LaPt3Cu2 (P6/mmm) was studied in r²SCAN, where its magnitude of CQ(Cu) equals 31.2 MHz and its highest pure quadrupole resonance frequency of copper equals 15.6 MHz.
Within r²SCAN, La2Ni3ZnSn4 (P-4m2) is found to have a magnitude of CQ(Zn) of 7.38 MHz and a highest pure quadrupole resonance frequency of zinc of 2.21 MHz.
ScZr2 (C2/c) was studied in r²SCAN, where its magnitude of CQ(Zr) equals 21.6 MHz and its highest pure quadrupole resonance frequency of zirconium equals 6.46 MHz.
Cr2 Cs3 I9 (No. 167) was studied in r2SCAN+U+rVV10, where its magnitude of CQ(Cr) equals 0.018 MHz and its highest pure quadrupole resonance frequency of chromium equals 0.009 MHz.